At the PET-OMAD-S (machine-learned potential) level, ordered Zr₀.₇₅Ti₀.₂₅PtPd₂ in I4/mmm shows a Hill-averaged shear modulus G_H of 92.91 GPa, a Young's modulus (Voigt–Reuss–Hill average) of 240.2 GPa, a max. Γ phonon freq. (computed cell) of 199.9 cm-1, an energy of mixing ΔE_mix (reference states: ZrPtPd₂ and TiPtPd₂, both in space group P4/mmm) of 3.629 meV/atom, a ν_H of 0.293 and a longitudinal sound velocity v_l (polycrystalline) of 4.913 km/s.
At the DFT (r2SCAN) level, a neutral vacant S site in Sc₈CN₃S₃ in R3̄m (30-atom cell) shows a density of electronic states g(E) within roughly 0.4 eV on either side of the Fermi level of 0.387 states/eV per atom.
At the DFT-PBEsol level, a Br dopant on a Te site in Hf₅Te₄ in I4/m (1 in 12) shows a ΔE_sub of 0.6 eV.
According to r²SCAN+rVV10, the (112̄0) CrAlF₆ surface in R3̄ (9.9 Å film) (remark: doubtful: it includes the strain energy of another functional's geometry) has a specific surface energy of 1.2 J/m².
According to DFT-PBEsol, the (101̄0) potassium chromium disulfide surface in P3̄m1 (9.3 Å film) has a net magnetization of 0.8 Bohr magnetons per atom.
At the DFT-PBEsol level, NiAu₄Cu₃Sn₄ in Pmmm shows a density of electronic states g(E) within roughly 0.4 eV on either side of the Fermi level of 0.376 states/eV per atom.
According to DFT (LDA), the (100) ordered ZnS₀.₂Se₀.₄Te₀.₄ surface in I4̄m2 (6.1 Å film) has an ionization potential (IP) of 5.4 eV.
At the DFT (LDA) level, the (101) Ge₂Si surface in I4₁/amd (3.9 Å film, hydrogen-capped) shows an ionization potential (IP) of 5.0 eV.
At the DFT-PBEsol level, the (101) MgZrAg surface in P4/nmm (12.6 Å film) shows a density of electronic states g(E) within roughly 0.2 eV on either side of the Fermi level of 0.622 states/eV per atom.
At the EAM (force field) level, the (110) Co₂Pt₂NiAl surface in P4mm (5.7 Å film) shows a specific surface energy of 2.1 J/m².
At the WC level, Pd₂NiAu₃Sn₆ in C2/m shows a density of electronic states g(E) within roughly 0.4 eV on either side of the Fermi level of 0.401 states/eV per atom.
At the hybrid DFT (HSE06) level, the (110) Hf₄CN₃ surface in P4/mmm (4.5 Å film) (remark: doubtful: it includes the strain energy of another functional's geometry) shows a specific surface energy of 1.8 J/m².